{"compound": "Ca4Zn3CdSi4", "space_group": "Imm2", "method": "optB88-vdW", "remark": "doubtful: it includes the strain energy of another functional's geometry", "excess enthalpy over a mechanical mixture of P63/mmc CaZnSi and P63/mmc CaCdSi [meV/atom]": 9.831}